First-principles data

| crystal | symmetry | system | method | remark | result |
|---|---|---|---|---|---|
| MoP | P-6m2 | free-standing 2.05 nm diameter [0001] nanowire, 73 atoms per repeat, as Mo37P36, 300 K, current along the wire | PBEsol on rescaled r2SCAN geometries | not checked against measurements; functionals differ widely on its moments; its moments gain little, and may vanish with more k-points | G_ball 17.5 G₀; specific ballistic conductance G_b/A 0.415 ×10¹⁵ S/m²; conductance per unit cross section relative to bulk in the ballistic limit 0.548; conductivity relative to bulk at the same constant relaxation time 0.253 |
| bond-breaking step HCHO* → CH2* + O* on iodine-precovered molybdenum (110), 6.2 I nm⁻² | - | 1.12 nm² cell | harmonic transition-state theory on rev-vdW-DF2 | this method missed its lab check on clean surfaces' barriers; any barrier to entering the layer is left out | base-10 logarithm of the reaction probability per incident gas molecule at 300 °C, if not blocked by the layer 0.0 |